formula	space group	case	functional	remark	E_f − E_f,min for Sn sites, Co-rich limit bounded by zero native defect formation energy [eV]	E_f − E_f,min for Sn sites, Si-rich limit bounded by zero native defect formation energy [eV]	formation energy above that of the most favorable Sn site, for chemical potentials at the middle of their allowed range [eV]
cubic cobalt monosilicide	#198	Si-site Sn	RPBE	not checked against measurements	0.00	0.00	0.00